DFT results

## HfO$_2$ [Pca2$_1$], Sr–vacancy defect pair (Sr$_\text{Hf}$–v$_\text{O}$), charge +1, spin 1/2, on the O site with 3 Hf at a mean 2.10 Å, about C1 symmetry, nucleus: O with 3 Hf at 2.10 to 2.19 Å and 1 O at 2.19 Å, 2.19 Å from the atom with the most spin
r2SCAN on HSE06 geometries results
remark: this charge is never the stable one; the electron may be partly the host's own; in a test radical the isotropic part was over 25% off the all-electron value
isotropic part of the ¹⁷O hyperfine tensor: -80.9 MHz
¹⁷O anisotropic hfi parameter (A∥ − a)/2: -70.5 MHz

## monoclinic ZrO$_2$ [P2$_1$/c], Ga–Sc defect pair (Ga$_\text{Zr}$–Sc$_\text{Zr}$), charge -1, spin 1/2, about C1 symmetry, nucleus: O with 3 Zr at 2.05 to 2.20 Å, 2.73 Å from the atom with the most spin
PBEsol on HSE06 geometries results
remark: this charge is never the stable one
isotropic part of the ¹⁷O hyperfine tensor: -7.33 MHz
¹⁷O anisotropic hfi parameter (A∥ − a)/2: -12.1 MHz
net unpaired spin inside the atomic Voronoi polyhedron: 0.077 electrons

## theta-Al$_2$O$_3$ [C2/m], Ga–Mg defect pair (Ga$_\text{Al}$–Mg$_\text{Al}$), charge +1, spin 1, on the Al site with 4 O at a mean 1.77 Å and the Al site with 6 O at a mean 1.93 Å, about C1 symmetry, nucleus: O with 2 Al at 1.83 to 1.97 Å and 1 Mg at 2.12 Å, with the most spin
r2SCAN on HSE06 geometries results
remark: in a test radical the isotropic part was over 25% off the all-electron value
isotropic part of the ¹⁷O hyperfine tensor: -37.9 MHz
¹⁷O anisotropic hfi parameter (A∥ − a)/2: -47.4 MHz